{"formula": "Hg4S2SeTe", "sg": "I-42m", "xc": "HSE06 hybrid DFT", "calculated electronic band gap [eV]": 0.00}
{"formula": "Ta-Mo compound TaMo2", "sg": "P4/nmm", "xc": "GGA-PBEsol", "electronic density of states near the Fermi level (within about 0.2 eV) [states/eV per atom]": 0.438, "directionally averaged bare plasma frequency [eV]": 6.699, "bare in-plane plasma frequency ωp,ab [eV]": 7.055, "bare c-axis plasma frequency ωp,c [eV]": 5.922, "orientationally averaged ρλ figure of merit [10⁻¹⁶ Ω m²]": 9.484, "resistivity–mean free path product in the basal plane [10⁻¹⁶ Ω m²]": 8.678}
{"formula": "Cu2CdGeTe4", "sg": "I-42m", "case": "+1.6% uniaxial strain along [001]", "xc": "r2SCAN+D3(BJ)-ATM", "strain-induced change in total energy [meV per atom]": 0.854, "σ_uniaxial (tensile > 0) [GPa]": 0.621}
{"formula": "zinc blende cadmium selenide", "case": "biaxially strained by +1.5% in the (111) plane", "xc": "MS2", "calculated electronic band gap [eV]": 0.79, "expt.": "unstrained CdSe (sphalerite, F-43m): band gap = 1.7 eV (300 K, direct)"}